formula	symmetry	system	method	remark	volume per atom [Å³/atom]
In4NAs3	Amm2	biaxial ε_∥ = -1.5%, (001) plane	HSE06	-	24.4
Sr2CrNbO6	C2/m	+3% uniaxial strain along [010]	PBEsol	not the ground state	12.2